- CsHoS$_2$ (R-3m), conduction-band electrons: HSE06 Seebeck coefficient at 300 K (doping 1e+18 per cm³) -507 μV/K, Seebeck coefficient at 300 K (doping 1e+19 per cm³) -311 μV/K, Seebeck coefficient at 300 K (doping 1e+20 per cm³) -134 μV/K, Seebeck coefficient at 300 K (doping 1e+21 per cm³) -35 μV/K
- MgIn$_2$GeN$_4$ (I-42m), Mg 2p3/2 core level: HSE06 binding energy from the valence band top 47.66 eV